First-principles data

We ran DFT (PBEsol) on CdPbTe₂ (No. 156) and found that its density is 6.043 g/cm³, its mean distance to the nearest neighbour is 2.881 Å, its lattice constant a is 4.584 Å, its lattice constant c is 8.680 Å and its mean distance from the Pb site to its 4 nearest neighbours is 3.134 Å.
When PtNi₃Al₄ (No. 123) is calculated with DFT (PBEsol), the density is 8.024 g/cm³, the mean distance to the nearest neighbour is 2.507 Å, the lattice constant a is 2.897 Å, the lattice constant c is 11.81 Å and the mean distance from the Al site to its 14 nearest neighbours is 2.694 Å.
We ran DFT (PBE) on KAuO₅ (No. 72) and found that its density is 4.246 g/cm³, its mean distance to the nearest neighbour is 1.755 Å, its lattice constant a is 7.793 Å, its lattice constant b is 9.833 Å, its lattice constant c is 12.90 Å and its mean distance from the O site to its 2 nearest neighbours is 1.579 Å.
When SrAl2TiO6 (P4/mmm) is calculated with DFT (PBE), the density is 4.708 g/cm³, the mean distance to the nearest neighbour is 1.977 Å, the lattice constant a is 3.694 Å, the lattice constant c is 7.378 Å and the mean distance from the Ti site to its 12 nearest neighbours is 2.495 Å.
When cubic strontium stannate is calculated with DFT (r2SCAN), the density is 6.278 g/cm³, the mean distance to the nearest neighbour is 2.202 Å, the lattice constant a is 4.067 Å and the mean distance from the Sr site to its 12 nearest neighbours is 2.876 Å. In experiments on SrSnO3 (perovskite, Pnma), the density is 6.434 g/cm³ (from unit-cell volume).
We ran DFT (r2SCAN) on TaMo (No. 166) and found that its density is 13.75 g/cm³, its mean distance to the nearest neighbour is 2.758 Å, its lattice constant a is 9.165 Å and its lattice constant c is 5.516 Å.
When TiPd₂NiSi₄ (No. 6) is calculated with DFT (PBEsol), the density is 6.350 g/cm³, the mean distance to the nearest neighbour is 2.405 Å, the lattice constant a is 8.275 Å, the lattice constant b is 3.288 Å, the lattice constant c is 8.361 Å and the β of the conventional cell is 97.04 °.
When Hf₃VO₈ (No. 12) is calculated with DFT (PBEsol), the density is 8.467 g/cm³, the mean distance to the nearest neighbour is 1.989 Å, the lattice constant a is 9.431 Å, the lattice constant b is 6.262 Å, the lattice constant c is 4.745 Å and the β of the conventional cell is 90.23 °.
When Cr₃CoAs₄ (No. 10) is calculated with DFT (PBEsol), the density is 7.217 g/cm³, the mean distance to the nearest neighbour is 2.429 Å, the lattice constant a is 5.380 Å, the lattice constant b is 3.564 Å, the lattice constant c is 6.176 Å and the β of the conventional cell is 90.08 °.
We ran DFT (PBE) on Sr₂CaCl₆ (No. 139) and found that its density is 2.638 g/cm³, its mean distance to the nearest neighbour is 2.814 Å, its lattice constant a is 5.457 Å, its lattice constant c is 18.09 Å and its mean distance from the Sr site to its 4 nearest neighbours is 2.971 Å.
We ran DFT (PBEsol) on CdCu3S4 (Amm2) and found that its density is 4.646 g/cm³, its mean distance to the nearest neighbour is 2.268 Å, its lattice constant a is 3.833 Å, its lattice constant b is 8.240 Å, its lattice constant c is 9.763 Å and its mean distance from the Cu site to its 4 nearest neighbours is 2.253 Å.
When C₃Si (No. 115) is calculated with DFT (PBEsol), the density is 3.350 g/cm³, the mean distance to the nearest neighbour is 1.686 Å, the lattice constant a is 2.785 Å, the lattice constant c is 4.099 Å and the mean distance from the C site to its 4 nearest neighbours is 1.702 Å.
When Na6GeTe (P-6m2) is calculated with DFT (PBE), the density is 2.363 g/cm³, the mean distance to the nearest neighbour is 2.981 Å, the lattice constant a is 5.340 Å, the lattice constant c is 9.625 Å and the mean distance from the Ge site to its 2 nearest neighbours is 2.915 Å.
When fluorite-type silicon dioxide (No. 225) is calculated with DFT (PBE), the density is 4.146 g/cm³, the mean distance to the nearest neighbour is 1.984 Å, the lattice constant a is 4.583 Å and the shortest distance from Si to another atom is 1.984 Å. Experimentally, SiO2 (amorphous, fused quartz glass) has a density of 2.2 g/cm³ (293 K).
We ran DFT (PBEsol) on Ag3Pd3Sb2 (I-4m2) and found that its density is 10.74 g/cm³, its mean distance to the nearest neighbour is 2.826 Å, its lattice constant a is 3.995 Å, its lattice constant c is 17.17 Å and its mean distance from the Ag site to its 12 nearest neighbours is 2.905 Å.
When ZrSi₅C₆ (No. 156) is calculated with DFT (r2SCAN), the density is 3.731 g/cm³, the mean distance to the nearest neighbour is 1.913 Å, the lattice constant a is 3.145 Å, the lattice constant c is 15.78 Å and the mean distance from the Zr site to its 4 nearest neighbours is 2.125 Å.